{"compound": "cadmium titanium tin oxide Cd2TiSnO6", "space_group": "No. 146", "method": "DFT (PBEsol)", "density [g/cm³]": 6.506, "mean nearest-neighbour distance [Å]": 2.025, "a-axis length [Å]": 5.380, "cell parameter along the c axis [Å]": 14.89, "mean nearest-neighbour (NN) distance of titanium for a coordination number of 6 [Å]": 1.989, "mean nearest-neighbour (NN) distance of tin for a coordination number of 6 [Å]": 2.084}
{"compound": "Na-Li-Zn-Ga compound Na4Li2ZnGa2", "space_group": "No. 8", "method": "DFT (PBEsol)", "density [g/cm³]": 2.460, "mean nearest-neighbour distance [Å]": 2.779, "a-axis length [Å]": 8.805, "unit cell dimension b [Å]": 5.152, "cell parameter along the c axis [Å]": 9.760, "β (conventional cell) [degrees]": 108.7}
{"compound": "Co-Ni-Pt-Cu compound Co4Ni2PtCu5", "space_group": "No. 25", "method": "DFT (PBE)", "density [g/cm³]": 10.11, "mean nearest-neighbour distance [Å]": 2.503, "a-axis length [Å]": 2.557, "unit cell dimension b [Å]": 4.190, "cell parameter along the c axis [Å]": 13.28, "mean nearest-neighbour (NN) distance of nickel for a coordination number of 12 [Å]": 2.560}
{"compound": "HfTi2TaNb2N6", "space_group": "No. 25", "method": "DFT (PBE)", "density [g/cm³]": 9.447, "mean nearest-neighbour distance [Å]": 2.171, "a-axis length [Å]": 3.107, "unit cell dimension b [Å]": 4.378, "cell parameter along the c axis [Å]": 9.369, "mean nearest-neighbour (NN) distance of niobium for a coordination number of 6 [Å]": 2.203}
{"compound": "lutetium aluminum gallium oxide Lu2AlGaO6", "space_group": "No. 146", "method": "DFT (PBEsol)", "density [g/cm³]": 8.542, "mean nearest-neighbour distance [Å]": 1.959, "a-axis length [Å]": 5.250, "cell parameter along the c axis [Å]": 13.26, "mean nearest-neighbour (NN) distance of aluminum for a coordination number of 6 [Å]": 1.920, "mean nearest-neighbour (NN) distance of gallium for a coordination number of 6 [Å]": 1.996}
{"compound": "NaH2OCl", "space_group": "Cmcm", "method": "DFT (PBE)", "density [g/cm³]": 1.735, "mean nearest-neighbour distance [Å]": 1.511, "a-axis length [Å]": 8.077, "unit cell dimension b [Å]": 8.586, "cell parameter along the c axis [Å]": 8.441, "mean nearest-neighbour (NN) distance of sodium for a coordination number of 2 [Å]": 2.392}
{"compound": "Cs2TiBrCl5", "space_group": "No. 107", "method": "DFT (LDA)", "density [g/cm³]": 3.861, "mean nearest-neighbour distance [Å]": 2.601, "a-axis length [Å]": 7.080, "cell parameter along the c axis [Å]": 9.795, "average distance between each Cl atom and its closest neighbour [Å]": 2.320}
{"compound": "Al3InAs4", "space_group": "P-43m", "method": "DFT (PBEsol)", "density [g/cm³]": 4.265, "mean nearest-neighbour distance [Å]": 2.486, "a-axis length [Å]": 5.778, "mean nearest-neighbour (NN) distance of indium for a coordination number of 4 [Å]": 2.604, "mean nearest-neighbour (NN) distance of aluminum for a coordination number of 4 [Å]": 2.470}